Calculated properties

With r²SCAN+rVV10, we obtain for a Wulff-shaped particle of α-PbO2-type (Pbcn) TiO2 (μ<sub>H2O</sub> − E<sub>H2O</sub>(gas) = -1.5 eV at 0 K, bulk plus surface energy terms only) (remark: this method missed its lab check; probably wrong, as the bulk phases come out in the wrong order) an equivalent sphere diameter above which it is more stable than the rutile (P42/mnm) phase (at that phase's density) of 20 nm.